Relaxed structures from a DFT study of these cases:
- an O vacancy with 2 N in place of 2 O beside it near the interface of amorphous HfO2 on amorphous SiO2
- an O vacancy near the interface of amorphous HfO2 on amorphous SiO2

They can include metastable forms and reference structures, such as a clean host or a free molecule. Learned potentials proposed many of the starting structures, and made any amorphous part.

A periodic cell (Hf40N2O147Si35, charge -4), relaxed in r2SCAN:
224
Lattice="11 0 0 0 11 0 0 0 24.3671" pbc="T T T"
O 7.036 3.673 0.007
Si 7.994 2.361 0.165
Hf 8.069 7.327 0.202
Hf 3.352 10.798 0.207
O 1.301 3.224 0.536
O 0.831 8.772 0.595
O 7.032 1.246 0.885
Hf 4.326 7.605 0.908
O 9.312 2.766 1.049
Hf 10.564 4.59 1.147
O 1.652 0.341 1.202
O 6.247 7.993 1.186
O 8.741 5.736 1.399
O 9.031 8.72 1.39
Hf 10.843 10.46 1.405
Hf 7.265 10.094 1.476
O 3.983 0.95 1.839
O 3.536 9.332 1.826
O 9.011 0.144 2.002
Hf 2.241 2.143 2.126
O 0.613 5.894 2.2
O 3.424 6.708 2.449
O 4.156 3.405 2.539
Hf 5.646 1.984 2.734
O 0.15 1.429 2.885
O 7.364 3.052 2.921
O 5.831 10.841 2.925
O 0.203 9.24 3.024
Hf 9.215 1.912 3.132
O 9.813 4.087 3.231
Hf 1.571 7.588 3.21
Hf 7.934 5.013 3.266
O 7.495 9.137 3.272
O 1.546 3.511 3.407
Hf 9.359 8.412 3.465
Hf 3.704 10.462 3.504
O 5.979 5.533 3.595
Hf 4.022 5.127 3.72
O 2.517 1.014 3.925
Hf 0.396 5.063 4.276
O 8.132 0.635 4.359
O 8.329 6.727 4.399
O 10.903 7.157 4.376
O 2.765 8.794 4.405
O 2.233 6.013 4.615
O 5.332 1.761 4.653
Hf 6.676 10.107 4.857
Hf 1.074 2.035 4.995
O 9.947 2.294 5.188
O 4.684 10.205 5.204
O 3.834 3.91 5.334
O 7.631 4.418 5.436
O 6.144 8.206 5.448
O 9.145 9.2 5.376
O 4.516 6.31 5.591
O 0.258 0.184 5.682
Hf 6.584 6.26 5.689
O 1.235 3.881 5.837
O 10.131 5.29 5.973
Hf 9.162 0.366 6.102
Hf 9.778 7.313 6.14
Hf 4.092 8.383 6.115
Hf 4.414 2.251 6.375
O 2.389 1.675 6.622
Hf 9.086 3.637 6.594
Hf 2.661 5.19 6.583
O 7.246 10.684 6.716
O 8.042 6.767 7.114
O 0.37 8.1 7.143
O 8.324 1.864 7.169
Hf 0.819 10.117 7.227
O 2.762 9.761 7.269
O 3.025 7.069 7.391
O 4.841 0.593 7.511
O 5.869 2.92 7.638
O 9.789 10.393 7.798
O 5.035 8.743 7.869
O 10.971 3.051 8.047
O 3.374 3.726 7.961
O 1.143 5.539 8.033
O 5.771 5.78 8.144
Hf 6.721 0.973 8.264
Hf 1.801 2.266 8.514
O 8.799 4.291 8.487
O 0.919 0.451 8.727
Hf 1.578 7.445 8.812
Hf 4.007 10.369 8.945
Hf 7.748 6.051 9.003
Hf 5.067 4.05 9.261
Hf 10.79 4.647 9.297
Hf 4.861 7.406 9.343
O 3.329 1.322 9.503
O 9.685 6.448 9.566
O 3.109 8.524 9.6
O 5.992 10.488 9.57
O 8.414 1.139 9.662
O 0.369 8.938 9.657
O 6.898 7.659 9.762
Hf 10.089 10.781 9.769
O 3.756 5.813 9.938
O 5.935 2.233 10.095
O 6.86 4.628 10.223
O 1.358 3.546 10.31
O 1.051 6.249 10.5
Hf 7.944 2.902 10.616
O 9.092 9.288 10.736
O 9.809 3.7 10.95
O 3.955 3.662 11.041
Hf 10.397 7.654 11.102
Hf 7.093 9.296 11.107
O 10.817 0.939 11.156
O 5.023 8.355 11.225
O 3.83 10.619 11.278
Hf 4.207 1.68 11.389
Hf 2.564 5.101 11.477
Hf 0.262 2.636 11.938
O 7.246 0.029 12.044
Si 4.17 9.332 12.197
O 2.366 1.882 12.343
O 7.796 2.513 12.5
O 0.525 7.629 12.67
N 7.264 8.22 12.807
Si 6.945 1.229 13.049
O 5.375 1.621 12.978
O 1.07 4.351 13.026
O 3.485 5.937 13.01
O 2.922 8.695 12.996
Si 8.567 7.153 13.18
O 5.2 9.742 13.398
Si 1.868 1.408 13.837
O 0.338 1.877 13.805
O 7.756 5.801 13.892
Si 6.24 8.635 14.041
O 2.028 10.848 14.04
Si 0.023 7.574 14.244
O 9.729 4.174 14.311
Si 4.348 6.071 14.357
O 5.367 7.32 14.438
N 9.434 7.846 14.438
Si 2.333 9.316 14.376
Si 0.307 4.605 14.492
O 7.454 0.884 14.55
O 5.048 4.611 14.572
O 0.569 6.135 14.838
O 2.818 2.159 14.899
Si 8.409 4.859 15.004
O 1.04 8.633 14.983
O 6.978 9.378 15.31
O 7.26 3.846 15.648
O 3.456 9.281 15.553
Si 7.67 10.795 15.702
O 3.516 6.288 15.766
O 0.746 3.824 15.855
Si 5.658 3.917 15.9
O 5.014 2.454 16.23
O 9.221 10.885 16.233
Si 3.473 1.989 16.356
O 9.014 5.561 16.351
O 3.233 0.501 16.907
O 0.373 1.366 16.865
O 6.864 0.263 17.039
Si 3.429 9.917 17.019
Si 0.966 2.882 17.124
O 5.129 4.796 17.192
Si 4.3 6.205 17.178
Si 10.043 0.605 17.424
O 2.57 2.872 17.384
O 5.478 7.293 17.412
O 4.816 9.745 17.764
Si 8.98 5.718 17.929
O 2.393 9.11 17.972
O 9.203 1.758 18.232
Si 6.219 10.346 18.17
O 3.225 6.536 18.356
O 0.25 3.382 18.502
O 7.737 6.542 18.457
O 10.292 6.485 18.482
Si 6.519 7.521 18.62
O 7.096 9.036 18.556
O 10.412 10.528 18.588
O 8.799 4.289 18.662
Si 9.748 3.062 19.035
Si 2.643 7.906 19.035
O 6.005 0.249 19.478
O 1.263 7.566 19.736
Si 10.72 7.185 19.867
O 5.88 7.163 20.067
Si 9.923 10.166 20.092
O 3.636 8.435 20.219
O 9.909 8.555 20.208
O 8.447 10.737 20.408
Si 7.049 0.494 20.665
O 9.695 2.864 20.656
O 7.237 2.083 20.766
O 10.521 6.146 21.096
Si 4.709 7.587 21.096
O 10.915 10.87 21.165
Si 8.378 2.854 21.61
O 3.918 6.298 21.672
O 7.824 4.327 21.953
O 6.367 10.957 22.011
O 5.409 8.509 22.243
Si 0.426 0.322 22.635
O 0.98 1.864 22.573
O 5.222 4.256 22.598
O 2.618 4.101 22.726
Si 10.685 6.541 22.673
O 1.025 7.517 22.65
Si 3.883 5.149 22.84
O 1.725 10.275 22.934
O 8.559 2.047 23.014
Si 6.169 9.724 23.011
Si 6.709 4.646 23.107
O 9.428 7.388 23.16
Si 2.025 2.767 23.468
O 6.798 6.173 23.521
Si 1.597 8.693 23.57
O 10.835 5.268 23.655
O 10.434 0.026 23.841
O 3.197 8.614 23.831
O 7.535 9.325 23.765
O 3.204 1.732 23.869
O 3.941 5.92 24.245
O 5.304 10.28 24.271

A periodic cell (Hf40N2O147Si35, charge -3, net moment 1 μB), relaxed in r2SCAN:
224
Lattice="11 0 0 0 11 0 0 0 24.3671" pbc="T T T"
O 7.002 3.7 0.006
Si 7.96 2.393 0.153
Hf 8.016 7.332 0.188
Hf 3.309 10.828 0.218
O 1.206 3.252 0.557
O 0.773 8.802 0.612
O 6.994 1.294 0.902
Hf 4.277 7.638 0.903
O 9.286 2.796 1.036
Hf 10.522 4.642 1.147
O 1.624 0.338 1.249
O 6.195 8.025 1.163
O 8.7 5.682 1.286
O 8.984 8.743 1.391
Hf 7.236 10.126 1.476
Hf 10.787 10.491 1.457
O 3.967 0.983 1.853
O 3.503 9.369 1.852
O 8.943 0.181 2.015
Hf 2.197 2.161 2.106
O 0.58 5.92 2.288
O 4.106 3.448 2.539
O 3.385 6.772 2.475
Hf 5.639 2.049 2.732
O 0.082 1.386 2.888
O 5.836 10.883 2.939
O 7.348 3.122 2.965
O 0.132 9.171 3.02
Hf 9.159 1.956 3.136
O 9.762 4.181 3.233
Hf 1.55 7.665 3.249
Hf 7.899 5.181 3.297
O 7.447 9.117 3.283
O 1.413 3.482 3.4
Hf 9.255 8.288 3.427
Hf 3.725 10.525 3.496
O 5.954 5.586 3.553
Hf 4.019 5.178 3.695
O 2.485 1.044 3.913
O 8.136 0.64 4.392
Hf 0.323 5.042 4.355
O 2.727 8.834 4.42
O 10.882 7.156 4.462
O 5.302 1.786 4.648
O 2.152 6.033 4.588
O 8.27 6.745 4.625
Hf 6.679 10.089 4.879
Hf 1.069 2.029 5.008
O 9.942 2.383 5.172
O 4.691 10.217 5.198
O 3.845 3.94 5.309
O 9.137 9.151 5.396
O 7.541 4.469 5.518
O 6.123 8.198 5.528
O 4.462 6.328 5.596
O 0.233 0.214 5.683
O 1.248 3.921 5.797
O 10.103 5.323 6.04
Hf 6.545 6.263 5.955
Hf 9.153 0.368 6.126
Hf 4.083 8.433 6.138
Hf 9.716 7.358 6.268
Hf 4.438 2.296 6.388
O 2.398 1.684 6.599
Hf 9.015 3.66 6.625
Hf 2.731 5.215 6.577
O 7.258 10.69 6.735
O 8.334 1.867 7.187
O 0.383 8.168 7.171
Hf 0.839 10.179 7.229
O 8.041 6.843 7.274
O 2.767 9.803 7.268
O 4.842 0.63 7.526
O 3.106 7.079 7.456
O 5.875 2.952 7.676
O 9.818 10.407 7.841
O 10.976 3.045 7.936
O 3.386 3.756 7.943
O 1.164 5.574 7.879
O 5.028 8.822 7.875
O 5.795 5.813 8.132
Hf 6.724 1.004 8.279
Hf 1.822 2.265 8.504
O 8.774 4.306 8.534
O 0.935 0.455 8.784
Hf 1.57 7.46 8.767
Hf 4.032 10.415 8.985
Hf 10.829 4.649 9.16
Hf 7.841 6.128 9.248
Hf 5.036 4.104 9.34
O 9.837 6.557 9.281
Hf 4.822 7.446 9.322
O 3.34 1.38 9.536
O 3.081 8.584 9.589
O 6.046 10.518 9.559
O 8.421 1.147 9.694
O 6.826 7.74 9.713
O 0.413 8.917 9.803
Hf 10.119 10.747 9.837
O 3.763 5.861 9.984
O 5.926 2.276 10.14
O 1.343 3.473 10.184
O 6.83 4.654 10.275
O 1.013 6.136 10.292
Hf 7.968 2.93 10.601
O 9.088 9.223 10.689
O 9.856 3.747 10.907
O 3.888 3.749 11.144
Hf 10.476 7.518 11.067
Hf 7.104 9.333 11.051
O 4.986 8.401 11.225
O 10.762 0.914 11.295
O 4.013 10.718 11.273
Hf 4.208 1.791 11.45
Hf 2.526 5.411 11.653
Hf 0.343 2.683 11.793
Si 4.216 9.422 12.221
O 7.274 10.962 12.151
O 2.334 1.747 12.422
O 1.24 7.023 12.408
O 7.844 2.488 12.47
Si 8.364 6.815 12.653
N 7.258 8.099 12.708
O 1.172 4.324 12.916
O 2.802 9.077 12.899
O 5.422 1.643 13.007
Si 6.987 1.236 13.076
O 3.679 6.125 13.101
N 9.881 7.437 13.101
O 5.239 9.642 13.482
O 7.838 5.7 13.79
Si 0.367 7.123 13.794
Si 1.783 1.434 13.928
O 0.419 2.333 13.944
Si 6.381 8.587 14.028
O 1.381 10.9 14.144
Si 2.063 9.444 14.285
O 9.687 4.018 14.427
Si 0.332 4.194 14.47
Si 4.484 6.135 14.48
O 7.512 0.946 14.591
O 5.077 4.622 14.654
O 0.492 5.828 14.734
O 5.592 7.307 14.659
O 0.943 8.378 14.666
O 2.884 1.909 14.993
Si 8.439 4.857 15.02
O 7.313 9.356 15.157
O 3.166 9.507 15.455
O 7.288 3.914 15.738
Si 7.863 10.803 15.658
O 3.594 6.35 15.854
O 0.781 3.782 16.005
Si 5.683 3.898 15.968
O 9.437 10.908 16.124
O 5.097 2.4 16.235
O 8.953 5.815 16.255
Si 3.57 1.917 16.455
O 0.546 1.299 16.954
Si 3.504 9.906 16.957
O 7.141 0.127 17.074
O 3.379 0.492 17.169
Si 1.084 2.832 17.248
O 5.091 4.709 17.27
Si 4.271 6.117 17.306
O 5.045 9.637 17.251
Si 10.16 0.576 17.417
O 2.696 2.88 17.427
O 5.426 7.173 17.681
Si 9.036 5.772 17.86
O 2.596 9.031 17.963
Si 6.288 10.211 18.061
O 9.296 1.736 18.177
O 8.986 4.264 18.407
O 3.13 6.403 18.433
O 10.321 6.568 18.443
O 7.765 6.423 18.563
O 7.077 8.916 18.636
O 10.42 10.477 18.588
O 0.381 3.269 18.652
Si 6.55 7.395 18.8
Si 9.808 3.038 19.004
Si 2.689 7.849 19.065
O 5.921 0.131 19.339
O 1.263 7.686 19.745
Si 10.73 7.232 19.861
Si 9.871 10.17 20.09
O 3.743 8.364 20.198
O 9.87 8.562 20.233
O 5.988 7.066 20.283
O 8.378 10.737 20.314
Si 6.941 0.429 20.555
O 9.557 2.888 20.605
O 7.115 2.019 20.707
O 10.539 6.171 21.076
Si 4.728 7.53 21.186
O 10.805 10.902 21.199
Si 8.239 2.822 21.555
O 3.847 6.285 21.715
O 7.674 4.294 21.894
O 6.268 10.864 21.895
O 5.337 8.463 22.369
O 0.899 1.893 22.585
O 0.973 7.575 22.65
Si 0.345 0.351 22.661
O 5.127 4.243 22.666
Si 10.65 6.579 22.66
O 2.523 4.126 22.753
Si 3.8 5.149 22.891
O 1.659 10.32 22.947
O 8.463 2.052 22.98
Si 6.118 9.734 23.016
Si 6.633 4.65 23.105
O 9.364 7.394 23.131
Si 1.927 2.798 23.489
O 6.74 6.183 23.499
Si 1.533 8.742 23.586
O 10.822 5.327 23.671
O 7.496 9.375 23.77
O 10.384 0.064 23.895
O 3.105 1.784 23.945
O 3.135 8.671 23.857
O 3.854 5.939 24.287
O 5.264 10.355 24.255

A periodic cell (Hf40N2O147Si35, charge +3, net moment 1 μB), relaxed in r2SCAN:
224
Lattice="11 0 0 0 11 0 0 0 24.3671" pbc="T T T"
O 7.016 3.681 0.102
Hf 8.014 7.368 0.08
Si 7.979 2.361 0.164
Hf 3.242 10.747 0.224
O 0.747 8.659 0.456
O 1.175 3.278 0.613
O 7.023 1.238 0.929
Hf 4.322 7.607 0.892
O 9.306 2.806 1.048
Hf 10.575 4.656 1.09
O 6.237 8.029 1.247
Hf 10.769 10.272 1.22
O 1.545 0.258 1.292
O 8.717 5.787 1.365
O 9.03 8.702 1.389
Hf 7.265 10.087 1.47
O 3.936 0.864 1.874
O 3.329 9.235 1.918
O 9.075 0.154 1.978
Hf 2.207 2.095 2.077
O 0.618 5.904 2.311
O 4.147 3.357 2.485
O 3.445 6.697 2.492
Hf 5.652 1.949 2.625
O 7.386 2.985 2.946
O 0.233 9.129 2.945
O 5.826 10.81 2.906
O 0.248 1.628 3
Hf 7.875 4.948 3.045
Hf 9.274 1.902 3.073
O 9.808 4.156 3.212
Hf 1.705 7.698 3.23
O 7.603 9.229 3.325
Hf 9.37 8.324 3.414
Hf 3.717 10.46 3.502
O 1.693 3.583 3.575
Hf 3.949 5.038 3.639
O 5.941 5.483 3.55
O 2.558 1.018 3.948
O 8.314 6.671 4.136
Hf 0.356 5.085 4.277
O 8.243 0.638 4.386
O 10.954 7.176 4.47
O 2.76 8.795 4.533
O 5.4 1.733 4.593
O 2.211 6.021 4.646
Hf 6.694 10.209 4.829
Hf 1.115 1.963 4.992
O 10.032 2.363 5.201
O 4.7 10.248 5.22
O 3.892 3.963 5.381
O 7.626 4.462 5.377
O 6.2 8.282 5.41
O 9.334 9.086 5.357
Hf 6.617 6.33 5.452
O 4.559 6.362 5.637
O 0.326 0.161 5.666
O 1.293 3.938 5.845
O 10.216 5.332 6.006
Hf 9.251 0.376 6.11
Hf 4.198 8.448 6.169
Hf 4.494 2.225 6.281
Hf 9.931 7.375 6.281
Hf 9.049 3.68 6.494
O 2.47 1.707 6.621
Hf 2.849 5.305 6.635
O 7.366 10.681 6.704
O 8.059 6.774 6.994
O 8.449 1.879 7.199
Hf 0.938 10.118 7.212
O 0.491 8.099 7.32
O 2.886 9.826 7.31
O 4.965 0.619 7.499
O 3.181 7.125 7.517
O 5.969 2.917 7.561
O 9.908 10.347 7.805
O 0.116 3.13 7.931
O 5.158 8.77 7.94
O 3.435 3.799 7.985
O 1.254 5.603 8.112
Hf 6.84 0.996 8.213
O 5.687 5.784 8.309
O 8.895 4.365 8.398
Hf 1.901 2.299 8.515
O 0.997 0.459 8.724
Hf 7.698 6.021 8.872
Hf 4.095 10.451 8.936
Hf 1.81 7.405 9.027
Hf 5.184 3.93 9.192
Hf 10.827 4.66 9.239
Hf 4.906 7.447 9.399
O 3.442 1.407 9.495
O 9.628 6.525 9.522
O 6.155 10.49 9.567
O 8.497 1.089 9.682
O 3.236 8.704 9.685
Hf 10.168 10.828 9.765
O 6.984 7.588 9.877
O 0.489 8.895 9.87
O 3.419 6.159 10.025
O 6.032 2.192 10.06
O 6.97 4.571 10.166
O 1.382 3.591 10.29
Hf 8.011 2.861 10.633
O 0.93 6.323 10.727
O 9.09 9.294 10.713
O 9.837 3.753 10.899
Hf 10.355 7.687 10.903
O 4.058 3.788 10.956
Hf 7.079 9.41 10.987
O 10.888 0.972 11.151
O 5.177 8.406 11.323
O 3.989 10.709 11.256
Hf 4.222 1.779 11.42
Hf 2.591 5.105 11.533
Hf 0.281 2.689 11.926
Si 4.168 9.384 12.158
O 2.4 2.015 12.33
O 7.275 10.873 12.275
O 7.906 2.41 12.494
O 2.817 8.727 12.767
O 5.442 1.66 12.935
O 9.93 7.243 12.933
N 7.346 8.25 13.027
Si 6.984 1.221 13.128
O 1.062 4.402 13.053
O 3.521 5.927 13.064
O 5.051 9.754 13.497
Si 1.9 1.494 13.831
O 0.367 1.961 13.796
Si 8.449 7.204 13.829
O 2.05 10.914 13.883
O 7.835 5.75 14.055
Si 2.2 9.359 14.144
Si 6.101 8.745 14.188
O 9.733 4.087 14.335
O 0.721 8.724 14.285
Si 4.37 6.024 14.431
O 5.415 7.309 14.446
Si 0.32 4.501 14.539
Si 10.788 7.471 14.484
O 5.137 4.605 14.627
O 7.39 1.006 14.665
O 0.497 6.114 14.834
O 2.848 2.218 14.885
Si 8.446 4.667 15.151
N 9.27 7.804 15.241
O 7.001 9.496 15.294
O 3.081 9.109 15.457
O 7.257 3.757 15.758
O 3.512 6.247 15.795
Si 7.689 10.918 15.802
O 0.788 3.85 15.925
Si 5.632 3.85 15.989
O 9.271 10.951 16.168
O 5.004 2.373 16.25
Si 3.448 1.934 16.365
O 9.119 5.491 16.369
O 3.089 0.414 16.733
O 0.379 1.387 16.881
Si 3.358 9.842 16.888
O 6.981 0.272 17.194
Si 0.983 2.876 17.21
O 5.074 4.731 17.247
Si 4.194 6.109 17.274
O 4.89 9.793 17.302
Si 10.036 0.646 17.435
O 2.59 2.816 17.421
O 5.285 7.262 17.559
Si 8.972 5.739 17.97
O 2.484 9.036 17.965
O 9.193 1.817 18.2
O 7.636 6.524 18.245
Si 6.133 10.306 18.155
O 3.049 6.396 18.384
O 10.241 6.594 18.452
O 0.252 3.394 18.563
O 6.938 8.982 18.61
O 10.324 10.527 18.567
O 8.81 4.336 18.724
Si 6.438 7.45 18.678
Si 9.735 3.077 19.075
Si 2.629 7.838 19.055
O 5.811 0.158 19.48
O 1.214 7.671 19.749
Si 10.679 7.255 19.858
Si 9.818 10.192 20.076
O 5.946 7.026 20.164
O 3.704 8.325 20.18
O 9.83 8.585 20.235
O 8.327 10.743 20.369
Si 6.903 0.463 20.633
O 9.609 2.826 20.68
O 7.115 2.051 20.753
O 10.466 6.154 21.041
Si 4.733 7.499 21.128
O 10.841 10.918 21.119
Si 8.268 2.805 21.595
O 3.899 6.253 21.732
O 7.735 4.279 21.994
O 6.255 10.942 22.014
O 5.38 8.446 22.302
O 1.039 7.49 22.532
Si 0.379 0.336 22.571
O 0.94 1.875 22.612
Si 10.667 6.565 22.595
O 5.149 4.191 22.725
O 2.544 4.112 22.816
Si 3.835 5.126 22.904
O 1.69 10.287 22.916
O 8.468 2.01 23.02
Si 6.079 9.723 23.018
O 9.424 7.425 23.12
Si 6.646 4.603 23.156
Si 1.917 2.803 23.531
Si 1.579 8.662 23.461
O 10.81 5.329 23.648
O 6.743 6.142 23.564
O 10.379 0.005 23.771
O 3.158 8.629 23.847
O 7.471 9.356 23.787
O 3.031 1.789 24.151
O 3.899 5.924 24.309
O 5.207 10.246 24.311

A periodic cell (Hf40N2O147Si35), relaxed in r2SCAN:
224
Lattice="11 0 0 0 11 0 0 0 24.3671" pbc="T T T"
O 7.038 3.705 0.064
Hf 8.042 7.37 0.117
Si 7.979 2.377 0.171
Hf 3.308 10.787 0.206
O 0.79 8.747 0.53
O 1.208 3.278 0.559
O 7.007 1.272 0.928
Hf 4.334 7.628 0.882
O 9.304 2.811 1.054
Hf 10.595 4.636 1.124
O 6.252 8.016 1.213
O 1.627 0.29 1.255
Hf 10.811 10.407 1.333
O 9.035 8.735 1.382
O 8.722 5.838 1.457
Hf 7.256 10.105 1.463
O 3.974 0.918 1.86
O 3.418 9.293 1.871
O 9.015 0.165 1.968
Hf 2.216 2.122 2.073
O 0.651 5.894 2.265
O 4.171 3.407 2.526
O 3.46 6.724 2.461
Hf 5.653 1.982 2.692
O 0.179 1.46 2.908
O 5.828 10.822 2.918
O 7.378 3.04 2.963
O 0.212 9.165 2.967
Hf 9.249 1.907 3.089
O 9.823 4.148 3.211
Hf 7.909 4.997 3.181
Hf 1.653 7.671 3.186
O 7.55 9.181 3.293
O 1.549 3.499 3.426
Hf 9.345 8.325 3.389
Hf 3.718 10.481 3.49
O 5.989 5.534 3.631
Hf 4.011 5.111 3.681
O 2.547 1.036 3.929
Hf 0.395 5.031 4.305
O 8.361 6.701 4.29
O 8.191 0.63 4.363
O 10.949 7.155 4.391
O 2.741 8.793 4.456
O 5.369 1.728 4.634
O 2.206 6.011 4.575
Hf 6.676 10.145 4.84
Hf 1.131 2.019 5.002
O 10.013 2.354 5.165
O 4.683 10.203 5.205
O 3.863 3.918 5.337
O 9.302 9.135 5.295
O 7.659 4.462 5.432
O 6.168 8.213 5.42
O 4.505 6.312 5.587
O 0.295 0.199 5.676
Hf 6.566 6.274 5.658
O 1.254 3.926 5.842
O 10.193 5.349 5.992
Hf 9.207 0.381 6.089
Hf 4.121 8.393 6.123
Hf 9.864 7.359 6.188
Hf 4.46 2.231 6.342
Hf 9.104 3.656 6.544
O 2.422 1.679 6.634
Hf 2.727 5.181 6.598
O 7.321 10.672 6.693
O 8.1 6.84 7.052
O 8.384 1.879 7.161
O 0.409 8.093 7.247
Hf 0.862 10.134 7.219
O 2.798 9.745 7.326
O 3.057 7.069 7.379
O 4.911 0.582 7.503
O 5.905 2.918 7.605
O 9.834 10.358 7.787
O 5.096 8.722 7.867
O 3.401 3.74 7.954
O 0.011 3.053 8.05
O 1.208 5.562 8.142
O 5.822 5.8 8.079
Hf 6.78 0.97 8.251
O 8.869 4.362 8.422
Hf 1.844 2.265 8.536
O 0.92 0.459 8.718
Hf 7.745 6.044 8.907
Hf 1.72 7.453 8.86
Hf 4.093 10.374 8.944
Hf 5.11 4.028 9.231
Hf 10.804 4.609 9.285
Hf 4.952 7.405 9.359
O 3.371 1.32 9.478
O 3.233 8.535 9.647
O 6.103 10.455 9.565
O 8.459 1.156 9.658
O 9.659 6.467 9.66
O 6.996 7.618 9.82
O 0.479 8.941 9.762
Hf 10.095 10.849 9.758
O 3.773 5.847 9.902
O 5.973 2.221 10.063
O 6.9 4.627 10.167
O 1.367 3.589 10.314
Hf 7.941 2.897 10.651
O 1.126 6.431 10.68
O 9.113 9.275 10.709
O 9.8 3.728 10.94
O 4.015 3.674 10.994
Hf 10.437 7.711 10.95
O 10.847 0.988 11.129
Hf 7.118 9.306 11.166
O 3.914 10.611 11.208
O 5.146 8.326 11.253
Hf 4.208 1.69 11.388
Hf 2.63 5.095 11.486
Hf 0.261 2.68 11.969
O 7.298 0.028 12.085
Si 4.183 9.305 12.122
O 2.377 1.947 12.297
O 7.789 2.529 12.525
O 2.865 8.658 12.795
O 10.046 7.224 12.881
O 5.378 1.602 12.95
O 1.12 4.381 13.034
O 3.546 5.925 13
N 7.428 8.254 12.968
Si 6.949 1.237 13.085
O 5.167 9.714 13.361
Si 1.915 1.436 13.801
O 0.369 1.853 13.786
Si 8.518 7.322 13.848
O 2.168 10.873 13.879
O 7.89 5.813 14.073
Si 6.209 8.675 14.083
Si 2.269 9.314 14.168
O 9.792 4.123 14.252
Si 4.391 6.036 14.373
O 5.386 7.319 14.427
O 0.809 8.728 14.372
Si 0.356 4.6 14.506
Si 10.751 7.541 14.549
O 7.412 0.925 14.591
O 5.125 4.595 14.558
O 0.572 6.176 14.801
O 2.834 2.21 14.854
Si 8.492 4.698 15.092
N 9.3 7.858 15.205
O 6.89 9.465 15.335
O 3.208 9.112 15.459
O 7.274 3.75 15.648
O 3.512 6.216 15.743
Si 7.657 10.85 15.759
O 0.815 3.867 15.867
Si 5.663 3.856 15.905
O 5 2.396 16.21
O 9.228 10.949 16.197
Si 3.448 1.945 16.325
O 9.213 5.234 16.437
O 3.109 0.421 16.717
O 0.342 1.415 16.853
Si 3.367 9.847 16.894
O 6.932 0.29 17.137
Si 0.968 2.902 17.151
O 5.129 4.749 17.179
Si 4.23 6.115 17.197
Si 10.007 0.671 17.422
O 2.575 2.812 17.389
O 5.309 7.28 17.491
O 4.835 9.794 17.476
O 2.43 9.027 17.926
Si 8.996 5.693 17.955
O 7.659 6.515 18.14
O 9.177 1.845 18.209
Si 6.164 10.321 18.15
O 3.095 6.398 18.33
O 0.24 3.424 18.515
O 10.249 6.566 18.471
Si 6.481 7.461 18.587
O 6.997 8.992 18.558
O 10.352 10.585 18.583
O 8.807 4.373 18.868
Si 2.647 7.827 19.003
Si 9.744 3.094 19.084
O 5.886 0.169 19.49
O 1.262 7.607 19.748
Si 10.713 7.235 19.857
O 5.983 7.049 20.086
O 3.73 8.335 20.116
Si 9.867 10.201 20.081
O 9.899 8.593 20.217
O 8.372 10.727 20.397
Si 6.963 0.472 20.643
O 9.676 2.793 20.693
O 7.177 2.06 20.752
O 10.5 6.171 21.074
Si 4.774 7.521 21.057
O 10.865 10.911 21.156
Si 8.329 2.808 21.602
O 3.946 6.274 21.675
O 7.795 4.287 21.973
O 6.301 10.97 22.024
O 5.414 8.478 22.229
Si 0.407 0.353 22.602
O 0.977 1.891 22.58
Si 10.673 6.588 22.631
O 1.042 7.517 22.604
O 5.196 4.224 22.667
O 2.587 4.133 22.772
Si 3.877 5.154 22.857
O 1.715 10.307 22.925
O 8.495 2.018 23.03
Si 6.124 9.722 22.995
Si 6.693 4.626 23.121
O 9.433 7.459 23.128
Si 1.966 2.816 23.493
O 6.797 6.163 23.522
Si 1.588 8.703 23.518
O 10.783 5.343 23.677
O 10.431 0.056 23.828
O 3.182 8.649 23.833
O 7.502 9.349 23.769
O 3.102 1.803 24.063
O 3.935 5.95 24.258
O 5.261 10.244 24.292
